Computed values

| Crystal | Space group | Case | measured | Method | Result |
|---|---|---|---|---|---|
| wurtz-stannite Cu₂ZnSiS₄ | - | +0.75% uniaxial strain along [001] | unstrained Cu2ZnSiS4 (wurtz-stannite, Pmn21): smallest direct gap 3.48 eV (single crystal, E parallel to c, extrapolated to 0 K, piezoreflectance) | DFT-HSE06 | calculated direct band gap 2.692 eV; median photon energy of the optical transitions 7.380 eV |
| C₁₄H₂₄Ge₂ | #12 | - | - | r²SCAN+D3(BJ)-ATM+SOC | calculated direct band gap 4.917 eV |